DFT results

DFT (r2SCAN) predicts that Ta3Mo13 [Amm2] has a Re(ε) at 633 nm of -0.62 and an imaginary permittivity ε″ at 633 nm of 30.
DFT (r2SCAN) predicts that orthorhombic TaNiB₂ [Pnma] has a formation energy per atom of -0.67 eV/atom.
DFT (r2SCAN) gives tetragonal ZrFe₄Zn₈ [I4/mmm] a minimum iron–zinc bond distance d_min of 2.49 angstrom and a minimum zirconium–zinc bond distance d_min of 2.91 angstrom.
DFT (r2SCAN) gives La6Ir3In [P21/m] a La 5d orbital occupancy per atom of 2.1, a band center ε_5d − E_F of occupied La states of -2.20 eV, a La 4f orbital occupancy per atom of 0.2, a band center ε_4f − E_F of occupied La states of -2.18 eV, an Ir 5d orbital occupancy per atom of 8.0 and a band center ε_5d − E_F of occupied Ir states of -2.71 eV.
DFT (r2SCAN) predicts that trigonal Cs₃BaPb₂F₉ [P3̄m1] has a computed SOC-corrected minimum direct gap of 3.55 eV.
DFT (r2SCAN) predicts that tetragonal V₄Mn₅Fe [P4/mmm] has a magnetization M of 0.70 Bohr magnetons per atom.
DFT (r2SCAN) predicts that hexagonal Sc₃Ag₃Au₂ [P6̄2m] has a density of electronic states at ε_F of 0.54 per eV per atom.
DFT (r2SCAN) gives antiperovskite manganese nickel nitride [Pm3̄m] an Im ε_inter at ħω = 3 eV of 13 and an Im ε_inter at ħω = 5 eV of 7.7.
DFT (r2SCAN) gives cubic Ru₂InSn [Fm3̄m] a Sn 5s orbital occupancy per atom of 1.1, a band center ε_5s − E_F of occupied Sn states of -8.48 eV, a Sn 5p orbital occupancy per atom of 2.4 and a band center ε_5p − E_F of occupied Sn states of -4.16 eV.
DFT (r2SCAN) gives NbTcO4 [I41md] an average electron effective mass of 2.70 m_e.
DFT (r2SCAN) predicts that hexagonal CaCu₂In₃ [P6/mmm] has an Im ε_inter at ħω = 3 eV of 11 and an Im ε_inter at ħω = 5 eV of 4.6.
DFT (r2SCAN) gives tetragonal LaCuNb₂O₇Cl [P4/mmm] a V/N of 14.6 Å^3/atom.
r2SCAN+rVV10 shifted to the HSE06 gap predicts that hexagonal MoTeSe [P6̄m2] has a n_o(589 nm) of 4.68 and a refractive index along the c axis at 589 nm of 3.93.
DFT (r2SCAN) predicts that tetragonal Hf₂TiPd₄Sb₄ [I4̄2m] has an elastic stiffness constant C11 of 160 GPa, an elastic stiffness constant C12 of 94.6 GPa, an elastic stiffness constant C13 of 91.5 GPa, an elastic stiffness constant C33 of 166 GPa, an elastic stiffness constant C44 of 51.5 GPa and an elastic stiffness constant C66 of 58.5 GPa.
DFT (r2SCAN) predicts that orthorhombic Sr₂NiNpS₅ [Cmc2₁] has an absolute value of the spin moment μ_S at the Ni site (SOC included) of 1.28 μB and an absolute value of the spin moment μ_S at the Np site (SOC included) of 2.75 μB.
DFT (r2SCAN) predicts that Rh7Ir5 [Cmmm] has a V/N of 13.9 Å^3/atom.